First-principles data

| Compound | System | Theory | Remark | IR intensity per cell with the field normal to the surface [km/mol] |
|---|---|---|---|---|
| amorphous SiO2 with 4.1 OH per nm² | band of the Si-O stretch of OH bonded to Si (mixed with the motion of the slab's own bonds; the lower in wavenumber of 2 such; 2 modes per cell) at the reacting site after the step O-H* + O-HfCl3* → (O)2HfCl2* + HCl (earlier: HfCl4 binds at O-H and loses Cl as HCl), 1.5 nm² cell | PBEsol | not checked against measurements; one small patch, and a learned potential made the glass; the product may have lower forms | 23 |